First-principles data

When a Zn atom (in C2H5Zn; bonded to C, and to O of the surface) of the adsorbed product of the step ZnEt2 → ZnEt* + Et* on bare wurtzite ZnO(10-10) surface (coverage = 0.75/nm2) is calculated with HSE06 ΔSCF on r2SCAN+rVV10 geometries (remark: not checked against measurements; the product may have lower forms), the ΔBE of Zn 2p3/2 vs. 2-fold C-coordinated Zn in gas-phase Zn(C2H5)2 is -0.75 eV.